r2SCAN run on tetragonal GaInCdSe4 (space group I-4, #82) (remark: doubtful: it includes the strain energy of another functional's geometry) finished: energy relative to the composition-weighted average of CdIn2Se4 and CdGa2Se4 in their I-4 forms = 0.064 meV/atom